Task: estimate the r2SCAN meta-GGA result for InSb:C (F-43m, N_C = 2.3×10²⁰ cm⁻³, 1.56% of Sb sites) (ordered neutral dopants, r2SCAN+rVV10 lattice parameters of the pristine host, spin-orbit coupling neglected) (remark: not checked against measurements; the doped cell's gap is inverted).
Answer: impurity scattering potential for holes (rms matrix element times cell volume) at q = 0.42 Å⁻¹ and 0.18 eV from the valence band edge 13 eV Å³

Task: estimate the B3LYP-D4/C-PCM with no outer waters result for [Sr(C4H5O6)(H2O)7]+ (solvent: water) (dodecahedral, singlet, ligand bound by 1 carboxyl O, protonated at alcohol O ×2 and carboxyl O; ligand, in any protonation state: L-tartrate).
Answer: largest harmonic wavenumber 3854 cm-1